Crystal & Space group & System & Method & Remark & Result \\
\hline
tetragonal Ta3HfO8 & I4/mmm & - & SevenNet-l3i5 (machine-learned potential) & doubtful: the cell's symmetry or starting geometry may have kept it from a lower structure & shear modulus (Hill average) 33.71 GPa; Young's modulus (Hill average) 96.79 GPa \\
tetragonal VWFe & P4/nmm & - & MACE-MPA-0 (machine-learned potential) & - & shear modulus (Hill average) 99.52 GPa; Young's modulus (Hill average) 263.2 GPa; elastic constant C11 357.9 GPa; elastic constant C12 184.5 GPa; elastic constant C13 191.9 GPa; elastic constant C33 374.4 GPa \\
trigonal Ga8Se5S3 & P3m1 & - & MACE-MPA-0+D3(BJ) (machine-learned potential) & - & shear modulus (Hill average) 22.01 GPa; Young's modulus (Hill average) 55.43 GPa; elastic constant C11 101.4 GPa; elastic constant C12 31.75 GPa; elastic constant C13 14.04 GPa; elastic constant C33 49.85 GPa \\
rhombohedral Ca2AgPt3 & R-3m & - & MACE-MPA-0 (machine-learned potential) & - & shear modulus (Hill average) 42.96 GPa; Young's modulus (Hill average) 112.5 GPa; elastic constant C11 174.6 GPa; elastic constant C12 71.51 GPa; elastic constant C13 61.16 GPa; elastic constant C33 154.5 GPa \\
YLu3Cu4C4 & Cmmm & - & SevenNet-l3i5 (machine-learned potential) & - & shear modulus (Hill average) 49.97 GPa; Young's modulus (Hill average) 133.0 GPa; highest zone-centre vibration of the computed cell 838.1 cm⁻¹; energy relative to the I-42m order 1.050 meV/atom; Poisson's ratio (Hill average) 0.331; longitudinal speed of sound in a polycrystal 4.914 km/s \\
rhombohedral Ag2Zn3Al3 & R32 & - & PET-OMat-S (machine-learned potential) & - & shear modulus (Hill average) 30.00 GPa; Young's modulus (Hill average) 79.69 GPa; elastic constant C11 114.3 GPa; elastic constant C12 57.86 GPa; elastic constant C13 59.80 GPa; elastic constant C33 112.9 GPa \\
tetragonal LaAu4Al3 & P4/mmm & constrained to the LaAu4Ga3 lattice & PET-OMAD-S (machine-learned potential) & - & shear modulus (Hill average) 25.32 GPa; Young's modulus (Hill average) 69.98 GPa; elastic constant C11 135.0 GPa; elastic constant C12 66.30 GPa; elastic constant C13 83.75 GPa; elastic constant C33 161.5 GPa \\
orthorhombic Sn5Pb3Si2 & Imm2 & - & PET-MAD-S 1.6 (machine-learned potential) & - & shear modulus (Hill average) 17.82 GPa; Young's modulus (Hill average) 46.82 GPa; Poisson's ratio (Hill average) 0.314; longitudinal speed of sound in a polycrystal 3.243 km/s; transverse speed of sound in a polycrystal 1.689 km/s; elastic Debye temperature 174.0 K \\
hexagonal Gd3YCd12 & P-6m2 & - & PET-OMat-S (machine-learned potential) & - & shear modulus (Hill average) 20.50 GPa; Young's modulus (Hill average) 54.44 GPa; elastic constant C11 74.60 GPa; elastic constant C12 43.11 GPa; elastic constant C13 34.30 GPa; elastic constant C33 103.2 GPa \\
orthorhombic Al4PAs3 & Amm2 & constrained to the Ga4PAs3 lattice & PET-OMAD-S+D3(BJ) (machine-learned potential) & - & shear modulus (Hill average) 37.04 GPa; Young's modulus (Hill average) 96.55 GPa; Poisson's ratio (Hill average) 0.303; longitudinal speed of sound in a polycrystal 6.093 km/s; transverse speed of sound in a polycrystal 3.237 km/s; elastic Debye temperature 388.2 K \\
monoclinic RuCu4Al5 & C2/m & - & MACE-MPA-0 (machine-learned potential) & - & shear modulus (Hill average) 64.84 GPa; Young's modulus (Hill average) 165.3 GPa; Poisson's ratio (Hill average) 0.274; longitudinal speed of sound in a polycrystal 6.050 km/s; transverse speed of sound in a polycrystal 3.374 km/s; elastic Debye temperature 460.9 K \\
RuCoPbO6 & P312 & - & PET-OMat-S (machine-learned potential) & - & shear modulus (Hill average) 46.68 GPa; Young's modulus (Hill average) 115.9 GPa; elastic constant C11 205.4 GPa; elastic constant C12 88.40 GPa; elastic constant C13 35.25 GPa; elastic constant C33 68.23 GPa \\
ZrSnPt2S8 & C2/m & - & PET-OMat-S (machine-learned potential) & - & shear modulus (Hill average) 23.38 GPa; Young's modulus (Hill average) 58.40 GPa; Poisson's ratio (Hill average) 0.249; longitudinal speed of sound in a polycrystal 3.627 km/s; transverse speed of sound in a polycrystal 2.097 km/s; elastic Debye temperature 246.2 K \\
tetragonal ScFeC2 & P4/nmm & - & PET-OMat-S (machine-learned potential) & - & shear modulus (Hill average) 91.62 GPa; Young's modulus (Hill average) 237.2 GPa; elastic constant C11 327.5 GPa; elastic constant C12 105.8 GPa; elastic constant C13 115.1 GPa; elastic constant C33 414.1 GPa \\
orthorhombic Mg4LaZn & Pmma & - & PET-OMAD-S (machine-learned potential) & - & shear modulus (Hill average) 19.21 GPa; Young's modulus (Hill average) 49.70 GPa; Poisson's ratio (Hill average) 0.294; longitudinal speed of sound in a polycrystal 4.324 km/s; transverse speed of sound in a polycrystal 2.336 km/s; elastic Debye temperature 270.2 K \\
orthorhombic BeZn4Se3Te2 & Imm2 & - & SevenNet-l3i5 (machine-learned potential) & - & shear modulus (Hill average) 21.27 GPa; Young's modulus (Hill average) 56.08 GPa; Poisson's ratio (Hill average) 0.318; longitudinal speed of sound in a polycrystal 3.938 km/s; transverse speed of sound in a polycrystal 2.034 km/s; elastic Debye temperature 233.0 K \\